Calculated properties

| compound | case | functional | remark | result |
|---|---|---|---|---|
| InGaZnO4 in a low-density amorphous state at 5.24 g/cm³ | O atom (bonded to 2 Ga and 1 Zn; 3.14 Å from the defect) at interstitial H (charge +1; as a hydroxyl; nearest metals In at 2.6 Å, In at 2.6 Å, In at 2.9 Å, Ga at 3.1 Å and In at 3.1 Å) | LAK on r2SCAN geometries | such values missed their lab check; a learned potential made the glass; the sign means little, as η is near 1 | nuclear quadrupole coupling constant C_Q of ¹⁷O -4.03 MHz |
| bond-switching model of amorphous SiO2 at normal density | reaction Si-O + NH3 → Si-NH2 + H-O of one molecule with one Si-O bond, lowest found in a search over such bonds | PBE0-D3(BJ) on r2SCAN+rVV10 geometries | barely checked against measurements; the glass is a bond-switching model; probably about 0.2 eV too low, to judge by coupled cluster on molecules | E(TS) − E(free molecule) − E(empty glass) 0.52 eV |